{"compound": "Sc3Rh2Ga4", "space_group": "C2/m", "method": "r2SCAN", "average Sc Bader charge [e]": 1.55, "average Rh Bader charge [e]": -1.47, "average Ga Bader charge [e]": -0.43}